Al6 Mo1 Ti1 [C2/m, No. 12], neutral Al-site vacancy (next to 8 Al, 2 Mo and 2 Ti), periodic cell with 24 atoms by DFT-r2SCAN -> mean radial shift ⟨Δr⟩ of the defect's first neighbours (negative if inward) -0.019 Å, maximum host-atom displacement 0.098 Å
WMoSe2Te2 [P3m1], neutral Mo vacancy, 24-atom cell by rev-vdW-DF2 -> mean radial shift ⟨Δr⟩ of the defect's first neighbours (negative if inward) -0.068 Å, maximum host-atom displacement 0.132 Å
Cd1 In2 O4 Sn1 [Pmm2, No. 25], neutral Sn-on-Cd antisite defect, periodic cell with 32 atoms by DFT-PBEsol -> mean radial shift ⟨Δr⟩ of the defect's first neighbours (negative if inward) -0.208 Å, maximum host-atom displacement 0.352 Å
Cu2 Mo1 S6 Sn1 [R3, No. 146], neutral Cu-site vacancy (3-fold site), periodic cell with 30 atoms by DFT-PBE -> mean radial shift ⟨Δr⟩ of the defect's first neighbours (negative if inward) -0.020 Å, maximum host-atom displacement 0.201 Å
LiAgTa2O6 [R3], neutral Ag-on-Li antisite, 40-atom cell by DFT-PBEsol -> mean radial shift ⟨Δr⟩ of the defect's first neighbours (negative if inward) 0.115 Å, maximum host-atom displacement 0.168 Å
Y2Sc3N5 [C2/m], neutral Y-on-Sc antisite (site 2 of 2), 30-atom cell by DFT-PBEsol -> mean radial shift ⟨Δr⟩ of the defect's first neighbours (negative if inward) 0.066 Å, maximum host-atom displacement 0.067 Å
Ni2 S2 Tl1 [I4/mmm, No. 139], neutral Tl-on-Ni antisite defect, periodic cell with 25 atoms by DFT-r2SCAN -> mean radial shift ⟨Δr⟩ of the defect's first neighbours (negative if inward) 0.475 Å, maximum host-atom displacement 0.477 Å
H1 Li1 S1 [Pcca, No. 54], neutral S-site vacancy (site 2 of 2), periodic cell with 48 atoms by DFT-PBE -> mean radial shift ⟨Δr⟩ of the defect's first neighbours (negative if inward) -1.518 Å, maximum host-atom displacement 1.518 Å
Al1 In5 N6 [P3m1, No. 156], neutral Al-on-In antisite defect (site 5 of 5), periodic cell with 36 atoms by DFT-PBEsol -> mean radial shift ⟨Δr⟩ of the defect's first neighbours (negative if inward) -0.207 Å, maximum host-atom displacement 0.226 Å
Al1 As1 In1 Sb1 [P3m1, No. 156], neutral Sb-on-As antisite defect (next to 4 In), periodic cell with 36 atoms by DFT-r2SCAN -> mean radial shift ⟨Δr⟩ of the defect's first neighbours (negative if inward) 0.134 Å, maximum host-atom displacement 0.193 Å
InGaAlP3 [Cm], neutral P vacancy (next to 1 Al, 2 Ga and 1 In), under +1.6% of biaxial strain in the (100) plane (on the ordered crystal's own axes), 36-atom cell by DFT-PBEsol -> mean radial shift ⟨Δr⟩ of the defect's first neighbours (negative if inward) -0.139 Å, maximum host-atom displacement 0.687 Å
ilmenite NiTiO₃ [R-3, No. 148], neutral Ni-site vacancy, periodic cell with 40 atoms by DFT-PBEsol (remark: not the ground state) -> mean radial shift ⟨Δr⟩ of the defect's first neighbours (negative if inward) 0.116 Å, maximum host-atom displacement 0.182 Å
Hf1 O8 Si2 Ti1 [I-4m2, No. 119], neutral Si-site vacancy (site 1 of 2), periodic cell with 36 atoms by DFT-PBEsol -> mean radial shift ⟨Δr⟩ of the defect's first neighbours (negative if inward) 0.178 Å, maximum host-atom displacement 0.603 Å
Al3As2Sb [Cm], neutral As vacancy, 30-atom cell by DFT-PBE -> mean radial shift ⟨Δr⟩ of the defect's first neighbours (negative if inward) -0.313 Å, maximum host-atom displacement 0.579 Å
Ge1 Hf1 Si3 Ti1 [Cm, No. 8], neutral Ge-site vacancy (next to 4 Hf, 2 Si and 2 Ti), periodic cell with 24 atoms by DFT-r2SCAN -> mean radial shift ⟨Δr⟩ of the defect's first neighbours (negative if inward) -0.099 Å, maximum host-atom displacement 0.402 Å
GdFeO3-type BaZrS₃, neutral Zr-site vacancy, periodic cell with 40 atoms by DFT-r2SCAN -> mean radial shift ⟨Δr⟩ of the defect's first neighbours (negative if inward) -0.268 Å, maximum host-atom displacement 1.881 Å